First-principles data

With hybrid DFT (HSE06), we obtain for Ca₃BN₃ (P4/mmm, No. 123) a calculated band gap of 1.31 eV.
Calculations on SnK₂Se₃ (P1̄, No. 2) with hybrid DFT (HSE06) yield a calculated band gap of 2.63 eV.